Simulation summary

| Crystal | Space group | Case | Functional | Remark | Result | expt. |
|---|---|---|---|---|---|---|
| RhScAs(001) surface | No. 62 | 15.0 Å film | SG4 | - | calculated bandgap 0.00 eV | - |
| ZnYSbO | No. 129 | - | DFT-r2SCAN | - | a 4.070 Å; c-axis lattice parameter 9.435 Å; density ρ 6.205 g/cc; mean nearest-neighbour distance 2.489 Å; shortest interatomic distance 2.278 Å | - |
| La3Pd2CuAl3 | P-62m | (10-10) surface, 6.3 Å film | BLYP | doubtful: it includes the strain energy of another functional's geometry | surface energy γ 0.85 J/m2 | - |
| NaCl-type indium(II) selenide | - | vanadium incorporated on the In sublattice, 25% V | BEEF-vdW | - | density of states N(E) averaged over approximately E_F ± 0.4 eV 0.519 states/eV per atom; spin polarisation of the electronic states near the Fermi level 28.62 %; total magnetization of the cell 3.042 μ_B; maximum atom-resolved spin moment 2.789 μ_B | - |
| Re2SeTe3 | No. 2 | neutral Se self-interstitial (Se_i), 36-atom cell, from the pure elements | DFT-PBEsol | doubtful: it includes the strain energy of another functional's geometry | defect formation enthalpy ΔH_f 1.59 eV | - |
| SrAl4O7 (strontium dialuminate) | No. 15 | Ni incorporated on the Al sublattice (Ni_Al) (site 1 of 2), 1 in 8 | DFT-r2SCAN | - | calculated energy gap between occupied and unoccupied states 1.583 eV | - |
| double perovskite MnCoY2O6(010) surface | - | 5.6 Å film | HSE12s | - | calculated bandgap 2.58 eV | - |
| Sc2Ba2Sb2P(100) surface | No. 139 | 7.4 Å film | DFT-PBEsol | - | work function 3.00 eV | - |
| Ge5Si | No. 157 | Al incorporated on the Si sublattice (Al_Si), 1 in 6 | DFT-PBEsol | doubtful | substitutional energy 0.14 eV | - |
| Cd2BaLi2Ge2 | No. 166 | - | TM | - | density of states N(E) averaged over approximately E_F ± 0.2 eV 0.252 states/eV per atom | - |
| Au5PdCa6 | No. 12 | Zr incorporated on the Ca sublattice (Zr_Ca) (next to 6 Au and 2 Pd), 1 in 18 | BEEF-vdW | - | density of states N(E) averaged over approximately E_F ± 0.4 eV 0.584 states/eV per atom | - |
| As3Te4 | C2/m | - | HSE06+D3(BJ) | - | calculated bandgap 0.00 eV | - |
| AlY(001) surface | No. 63 | 11.0 Å film | rev-vdW-DF2 | - | work function 3.71 eV | - |
| Al2MnWO8 | Cmmm | neutral Mn-on-Al antisite, 48-atom cell | DFT-r2SCAN | - | calculated widest band gap in the vicinity of the Fermi level 0.729 eV; calculated energy gap between occupied and unoccupied states 0.079 eV | - |
| SnPt3SeS7 | No. 8 | neutral interstitial F (F_i), 24-atom cell, from the pure elements | DFT (LDA) | doubtful: it includes the strain energy of another functional's geometry | defect formation enthalpy ΔH_f -1.19 eV | - |
| FeNb3Zr2 | No. 166 | - | DFT-HSE06 | - | elastic stiffness c33 245.5 GPa; elastic stiffness c44 63.92 GPa; Hill-averaged Poisson ratio 0.328 | - |
| InGaZnO4 (indium gallium zinc oxide) | No. 160 | - | DFT (LDA) | - | calculated widest band gap in the vicinity of the Fermi level 1.216 eV; calculated energy gap between occupied and unoccupied states 1.216 eV | InGaZnO4 (R-3m): band gap = 3.5 eV (single crystal) |
| PtCo3Ir4Sr8 | No. 160 | - | SevenNet-l3i5 (machine-learned potential) | - | atomic volume 32.8 A^3/atom | - |
| Au3AgCs6I2 | No. 5 | - | WC | - | calculated bandgap 2.15 eV | - |
| TaZrS2Te2 | No. 156 | - | MGGAC | - | density of states N(E) averaged over approximately E_F ± 0.4 eV 0.445 states/eV per atom | - |
| MgHgTe2 | Pmn21 | (100) surface, 11.5 Å film | WC | - | VBM depth below vacuum 5.24 eV | - |
| AlIn3PAs3 | No. 6 | Pb incorporated on the Al sublattice (Pb_Al), 1 in 4 | vdW-DF-cx | doubtful: it includes the strain energy of another functional's geometry | substitutional energy 1.57 eV | - |
| PdNi | C2/m | - | MEAM (force field) | - | minimum optical phonon frequency ω_min at the Γ point (imaginary modes negative) 118.3 cm^-1 | - |
| BiPd14Zr | No. 123 | neutral Bi on the Pd site (Bi_Pd) (site 2 of 5), 32-atom cell | DFT-r2SCAN | - | density of states N(E) averaged over approximately E_F ± 0.4 eV 0.746 states/eV per atom | - |
| AgHgSI | P212121 | Te substituting for I, 1 in 8 | DFT (LDA) | doubtful: it includes the strain energy of another functional's geometry | substitutional energy 1.60 eV | - |
| Sn3Pb3S2Se4 | No. 164 | Bi incorporated on the Sn sublattice (Bi_Sn) (site 1 of 2), 1 in 12 | DFT-r2SCAN | - | a 4.266 Å; c-axis lattice parameter 21.00 Å; average distance from the impurity site to the 6 nearest atoms 2.983 Å; volume change per atom 0.434 % | - |
| CdBeGe2As4 | No. 82 | Bi incorporated on the Cd sublattice (Bi_Cd), 1 in 5 | MACE-MPA-0 (machine-learned potential) | - | substitutional energy 1.14 eV | - |
| Ga3In4As3Sb4 | No. 1 | Te incorporated on the As sublattice (Te_As) (next to 4 In), 1 in 6 | DFT (LDA) | - | calculated energy gap between occupied and unoccupied states 0.000 eV | - |
| HgK2Cs2Sb2 | No. 166 | - | DFT (LDA) | - | average electron effective mass 0.26 m_e | - |
| MoSeTe | No. 58 | ultrathin sheet, 3 layers | r2SCAN+D3(BJ) | - | VBM depth below vacuum 5.00 eV | - |
| RhNb | No. 123 | W incorporated on the Nb sublattice (W_Nb), 6.25% W | DFT-r2SCAN | - | density of states N(E) averaged over approximately E_F ± 0.4 eV 0.775 states/eV per atom | - |
| AlCuCa | - | (100) thin film, about 14 Å thick (on the ordered crystal's own axes) | DFT-HSE06 | - | calculated bandgap 0.00 eV | - |